transition-state theory on rev-vdW-DF2//r²SCAN+rVV10 gives the reaction C4H9S* → C4H9* + S* at a full inhibitor layer of butanethiol (bound by BuSH → C4H9S* + ½ H2; 5.9 per nm²) on clean Mo(110) (slab cell with a surface area of 1.54 nm²) (remark: r2SCAN+rVV10 missed its lab check on layers' densities and losses; a structure isn't fully relaxed) a Arrhenius activation energy of the forward reaction (250 °C) of 0.73 eV, a log10 of the rate constant of the forward reaction in s⁻¹ (250 °C) of 6.2 and a log10 of the forward rate per site in s⁻¹, ignoring the reverse reaction (250 °C) of 6.2.
transition-state theory on rev-vdW-DF2//r²SCAN+rVV10 predicts that the reaction CH3S* → CH3* + S* at a full inhibitor layer of methanethiol (bound by MeSH → CH3S* + ½ H2; 6.1 per nm²) on bare Cu(111) (1.48 nm² cell) (remark: r2SCAN+rVV10 missed its lab check on layers' densities and losses) has a Arrhenius activation energy of the forward reaction (250 °C) of 1.23 eV, a log10 of the rate constant of the forward reaction in s⁻¹ (250 °C) of 0.9 and a log10 of the forward rate per site in s⁻¹, ignoring the reverse reaction (250 °C) of 0.9.
transition-state theory on rev-vdW-DF2//r²SCAN+rVV10 predicts that the reaction C5HF6O2* + H* → Hhfac at a full inhibitor layer of hexafluoroacetylacetone (enol) (bound by Hhfac + OH* → C5HO2F6* + H2O; 2.7 per nm²) on amorphous Al2O3 with 7.2 OH per nm² (1.11 nm² cell) (remark: r2SCAN+rVV10 missed its lab check on layers' densities and losses; one patch of a glass that a learned potential made; the slab has a lower form) has a Arrhenius activation energy of the forward reaction (250 °C) of 0.96 eV, a log10 of the rate constant of the forward reaction in s⁻¹ (250 °C) of 4.1 and a log10 of the reverse rate constant in s⁻¹ (250 °C) of 12.4.
transition-state theory on ωB97M-V//r²SCAN+rVV10 gives the reaction C2H3O2* + H* → AcOH at a full inhibitor layer of acetic acid (bound by AcOH + NH2* → C2H3O2* + NH3; 4.3 per nm²) on amorphous Si3N4 film surface with NH2 and NH site densities of 4.3 and 4.3 nm⁻², respectively (slab cell with a surface area of 1.16 nm²) (remark: r2SCAN+rVV10 missed its lab check on layers' densities and losses; a higher saddle may lie on the way; its edge-sharing tetrahedra may be unusually reactive; one patch of a glass that a learned potential made; the saddle may be that of another motion; the slab has a lower form) a Arrhenius activation energy of the forward reaction (250 °C) of 2.20 eV, a log10 of the rate constant of the forward reaction in s⁻¹ (250 °C) of -8.7 and a log10 of the reverse rate constant in s⁻¹ (250 °C) of 11.1.
transition-state theory on r²SCAN+rVV10 gives the reaction C7H18NO2Si* + H* → C3H9N + C4H10O2Si* at a full inhibitor layer of (3-aminopropyl)triethoxysilane (bound by APTES + H* → SiC7H18NO2* + C2H6O; 1.4 per nm²) on amorphous SiO2 film surface with an areal OH density of 4.1/nm² (slab cell with a surface area of 1.45 nm²) (remark: this method missed its lab check on layers' densities and losses; a higher saddle may lie on the way; one patch of a glass that a learned potential made; the saddle covers only part of the step; the slab has a lower form) a Arrhenius activation energy of the forward reaction (250 °C) of 2.45 eV, a log10 of the prefactor of the forward reaction in s⁻¹ (250 °C) of 14.1, a log10 of the rate constant of the forward reaction in s⁻¹ (250 °C) of -9.5 and a log10 of the reverse rate constant in s⁻¹ (250 °C) of -4.9.
transition-state theory on HSE06-D3(BJ)//r²SCAN+rVV10 gives the reaction C2H2N3* + H* → triazole at a full inhibitor layer of 1,2,4-triazole (bound by triazole + OH* → C2H2N3* + H2O; 4.2 per nm²) on amorphous HfO2 film surface with an areal OH density of 6.7/nm² (slab cell with a surface area of 1.19 nm²) (remark: r2SCAN+rVV10 missed its lab check on layers' densities and losses; one patch of a glass that a learned potential made; other bonds change too) a Arrhenius activation energy of the forward reaction (250 °C) of 1.01 eV, a log10 of the rate constant of the forward reaction in s⁻¹ (250 °C) of 3.9, a log10 of the reverse rate constant in s⁻¹ (250 °C) of 5.6, a Arrhenius activation energy of desorption of the gaseous product (250 °C) of 1.48 eV and a log10 of the rate constant of desorption of the gaseous product in s⁻¹ (250 °C) of 3.0.